Q: What does DFT-HSE06 give for the (001) surface of Mg5ZnGa6 (Immm) (6.3 Å film)?
A: The computed band gap is 0.0 eV.

Task: estimate the HSE12 result for a (010) film of BaSr2FeO5 (about 12 Å thick (on the ordered crystal's own axes)).
Answer: computed band gap 0.0 eV